Computed values

[r2SCAN+U] magnesium nickel oxide MgNi₂O₄ (space group I4₁/a): formation energy from the elements = -1.57 eV per atom